DD-RSH-CAM run on orthorhombic HfZrO₄ (space group Cmmm, No. 65), substitutional Sb impurity at the Zr site finished: nearest-neighbor Sb-O distance (charge state +1) = 1.98 angstrom, off-center displacement of Sb (charge state +1) = 0.01 angstrom, nearest-neighbor Sb-O distance (charge state -1) = 2.22 angstrom, off-center displacement of Sb (charge state -1) = 0.00 angstrom